Computed values

| compound | symmetry | case | theory | remark | result |
|---|---|---|---|---|---|
| Ag5Cu | P-3m1, trigonal | (11-20) surface, 8.5 Å film | LDA | doubtful: it includes the strain energy of another functional's geometry | surface energy per unit area 1.32 J/m² |
| Sc3Pd4Ag | R-3m, rhombohedral | - | optB88-vdW | - | mean density of states in a window of roughly ±0.4 eV centred on EF 0.609 states/eV per atom |
| Ag5Ga4 | I4/mmm, tetragonal | (110) surface, 14.0 Å film | PBEsol | - | surface energy per unit area 0.60 J/m² |
| Pb2SnS3 | Imm2, orthorhombic | (010) surface, 8.8 Å film | HSE06 | - | computed bandgap energy 0.81 eV |